Compound & Symmetry & System & Method & Remark & Result \\
\hline
tetragonal Ag4AuNi & P4/mmm & lattice fixed to that of Rh4NiAu & r2SCAN & - & density of states within about 0.2 eV of the Fermi level 0.362 states/eV per atom \\
rhombohedral Te2Zr & R-3m & external pressure of 4.5 GPa & r²SCAN+D3(BJ)-ATM+SOC & - & density of states within about 0.2 eV of the Fermi level 0.273 states/eV per atom; mean Fermi velocity 5.677 10⁵ m/s \\
CaYS2 & R-3m & - & SCAN & - & density of states within about 0.2 eV of the Fermi level 0.336 states/eV per atom; mean Fermi velocity 6.649 10⁵ m/s \\
orthorhombic NbO5W & Amm2 & lattice fixed to that of RuWO5 & PBEsol & - & density of states within about 0.2 eV of the Fermi level 0.324 states/eV per atom \\
rhombohedral CHfNTi & R3m & external pressure of 7.5 GPa & OFR2 & - & density of states within about 0.2 eV of the Fermi level 0.289 states/eV per atom; mean Fermi velocity 6.866 10⁵ m/s \\
Y3OsZn2 & P4/mmm & - & LDA & - & density of states within about 0.2 eV of the Fermi level 0.824 states/eV per atom \\
hexagonal AlCuY & P-62m & - & rev-vdW-DF2 & - & density of states within about 0.2 eV of the Fermi level 0.522 states/eV per atom \\
rhombohedral Cu3S2Sn2 & R-3m & lattice fixed to that of Pd3Sn2S2 & SG4 & doubtful & density of states within about 0.2 eV of the Fermi level 0.471 states/eV per atom \\
tetragonal AgAuCa2 & P4/mmm & - & HISS+SOC & - & density of states within about 0.2 eV of the Fermi level 0.569 states/eV per atom; mean Fermi velocity 6.216 10⁵ m/s \\
tetragonal CaPtSiSn2 & I4mm & - & PBEsol+U+SOC & - & density of states within about 0.2 eV of the Fermi level 0.258 states/eV per atom \\
tetragonal Ga2Pd3 & I4/mmm & - & PBEsol & - & density of states within about 0.2 eV of the Fermi level 0.330 states/eV per atom \\
orthorhombic GeSi2Sn3 & Imm2 & - & LDA & - & density of states within about 0.2 eV of the Fermi level 0.028 states/eV per atom; shear modulus (Hill average) 40.47 GPa; Young's modulus (Hill average) 99.74 GPa; Poisson's ratio (Hill average) 0.232; Vickers hardness (empirical estimate) 6.112 GPa; longitudinal speed of sound in a polycrystal 4.763 km/s \\
TiHf2NbC2 & Pm & - & r2SCAN & - & density of states within about 0.2 eV of the Fermi level 0.611 states/eV per atom; Drude plasma energy (mean over directions) 3.819 eV; resistivity times mean free path, ρλ (mean over directions) 13.31 10⁻¹⁶ Ω m² \\
trigonal Ag2BaCaZn2 & P-3m1 & - & LDA & - & density of states within about 0.2 eV of the Fermi level 0.597 states/eV per atom \\
tetragonal Pb4Sr & I4/mmm & - & TASK & - & density of states within about 0.2 eV of the Fermi level 0.262 states/eV per atom \\
cubic GaMgZn & F-43m & - & LDA (VWN) & - & density of states within about 0.2 eV of the Fermi level 0.328 states/eV per atom; mean Fermi velocity 10.24 10⁵ m/s \\